Calculated properties

crystal & symmetry & case & measured & theory & remark & result \\
\hline
Hf2Ti3N5 & R-3m & +0.8% uniaxial strain along [0001] & - & GGA-PBEsol & - & electronic DOS in a window of about ±0.2 eV centered on the Fermi energy 0.376 states/eV per atom; E$_{strain}$ 0.781 meV atom⁻¹; σ (uniaxial, tension positive) 3.036 GPa \\
ThCd$_{2}$ & P6/mmm & - & - & r2SCAN meta-GGA & doubtful & electronic DOS in a window of about ±0.2 eV centered on the Fermi energy 0.817 states/eV per atom; Fermi velocity averaged over the Fermi surface 4.266 10⁵ m/s \\
TiVSi4 & Amm2 & +2.4% biaxial strain in the (010) plane, other dimensions held & - & GGA-PBEsol & - & electronic DOS in a window of about ±0.2 eV centered on the Fermi energy 0.534 states/eV per atom; mean in-plane stress σ$_{∥}$ (positive = tensile) 7.475 GPa \\
WMoN2 & P-3m1 & - & - & GGA-PBE & - & electronic DOS in a window of about ±0.2 eV centered on the Fermi energy 0.432 states/eV per atom; Fermi velocity averaged over the Fermi surface 7.419 10⁵ m/s \\
Sr$_{2}$Hg$_{4}$CdSn & R$\bar{3}$m & - & - & GGA-PBEsol & - & electronic DOS in a window of about ±0.2 eV centered on the Fermi energy 0.487 states/eV per atom \\
ThSi & P6$_{3}$/mmc & starting prototype: NiAs & - & r2SCAN+SOC & - & electronic DOS in a window of about ±0.2 eV centered on the Fermi energy 0.721 states/eV per atom; Fermi velocity averaged over the Fermi surface 3.689 10⁵ m/s; energy difference ΔE with respect to the Pnma phase 301.3 meV atom⁻¹ \\
Nb$_{2}$RuPt & P4/mmm & - & - & vdW-DF2 & doubtful & electronic DOS in a window of about ±0.2 eV centered on the Fermi energy 0.871 states/eV per atom \\
Zr$_{2}$VRu$_{3}$Si$_{3}$ & Amm2 & ε = -4.5% along [100], all other strain components zero & - & GGA-PBEsol & - & electronic DOS in a window of about ±0.2 eV centered on the Fermi energy 0.739 states/eV per atom; spin polarization P close to the Fermi level 1.58 %; E$_{strain}$ 26.99 meV atom⁻¹; σ (uniaxial, tension positive) -13.31 GPa \\
ordered VS$_{0.5}$Se$_{1.5}$ & P3m1 & - & - & GGA-PBE & - & electronic DOS in a window of about ±0.2 eV centered on the Fermi energy 0.444 states/eV per atom; spin polarization P close to the Fermi level -40.98 %; largest local magnetic moment (spin contribution) 1.127 μB \\
TaSbS$_{5}$ & I4mm & - & - & DFT-LDA & - & electronic DOS in a window of about ±0.2 eV centered on the Fermi energy 0.430 states/eV per atom \\
MnCoB & Fmmm & - & - & DFT-LDA & - & electronic DOS in a window of about ±0.2 eV centered on the Fermi energy 0.967 states/eV per atom; spin polarization P close to the Fermi level 15.33 %; largest local magnetic moment (spin contribution) 1.065 μB \\
W6GaAl & Pm-3 & - & - & DFT-LDA & - & electronic DOS in a window of about ±0.2 eV centered on the Fermi energy 0.404 states/eV per atom \\
GeSn$_{2}$C$_{3}$ & P3m1 & - & - & r2SCAN+rVV10 & - & electronic DOS in a window of about ±0.2 eV centered on the Fermi energy 0.234 states/eV per atom \\
Si$_{3}$C$_{2}$ & Imm2 & under 15 GPa pressure & - & GGA-PBE & - & electronic DOS in a window of about ±0.2 eV centered on the Fermi energy 0.158 states/eV per atom \\
NbWSe$_{3}$Te & P3m1 & - & - & PBE+D3(BJ) & - & electronic DOS in a window of about ±0.2 eV centered on the Fermi energy 0.680 states/eV per atom \\
ordered Ga$_{0.25}$Al$_{0.75}$As & P$\bar{3}$m1 & (11$\bar{2}$0)-plane biaxial strain: -3.6%, cell clamped out of plane & - & GGA-PBEsol & - & electronic DOS in a window of about ±0.2 eV centered on the Fermi energy 0.251 states/eV per atom; E$_{strain}$ 32.46 meV atom⁻¹; mean in-plane stress σ$_{∥}$ (positive = tensile) -8.553 GPa \\
ScInAl$_{2}$As$_{4}$ & I4/mmm & - & - & GGA-PBEsol & - & electronic DOS in a window of about ±0.2 eV centered on the Fermi energy 0.388 states/eV per atom \\
Ti$_{3}$Co$_{3}$Ge$_{2}$Si & P$\bar{6}$2m & (0001)-plane biaxial strain: +0.5% & - & DFT-LDA & doubtful: the average over energy may be far from the value at the Fermi level itself, and can even change the other way & electronic DOS in a window of about ±0.2 eV centered on the Fermi energy 0.928 states/eV per atom \\
NbVSe4 & P-6m2 & - & - & DFT-LDA & - & electronic DOS in a window of about ±0.2 eV centered on the Fermi energy 0.780 states/eV per atom; spin polarization P close to the Fermi level -16.82 %; largest local magnetic moment (spin contribution) 0.683 μB \\
LiMoSe$_{2}$ & R$\bar{3}$m & - & - & DFT-LDA & - & electronic DOS in a window of about ±0.2 eV centered on the Fermi energy 0.777 states/eV per atom; Fermi velocity averaged over the Fermi surface 3.128 10⁵ m/s \\
Pd$_{4}$Se & P$\bar{4}$2$_{1}$c & - & - & GGA-PBE & - & electronic DOS in a window of about ±0.2 eV centered on the Fermi energy 0.476 states/eV per atom \\
Ti$_{4}$C$_{3}$N & Pm$\bar{3}$m & uniaxial strain ∥ [001]: +1.5% & - & PBE+D2 & - & electronic DOS in a window of about ±0.2 eV centered on the Fermi energy 0.227 states/eV per atom; E$_{strain}$ 3.148 meV atom⁻¹; σ (uniaxial, tension positive) 6.789 GPa \\
TaV3Si3Ge & Pm & - & - & GGA-PBEsol & doubtful: the cells may differ in a second way, such as a distortion that only some of them made, so their differences needn't come from the stated change & electronic DOS in a window of about ±0.2 eV centered on the Fermi energy 0.552 states/eV per atom \\
FeTe & P6$_{3}$/mmc & - & FeTe (P4/nmm): ordered moment 2 μB (for Fe, approximate, slightly off-stoichiometric) & LAK & - & electronic DOS in a window of about ±0.2 eV centered on the Fermi energy 1.073 states/eV per atom; Fermi velocity averaged over the Fermi surface 2.562 10⁵ m/s; spin polarization P close to the Fermi level -60.19 %; largest local magnetic moment (spin contribution) 3.164 μB \\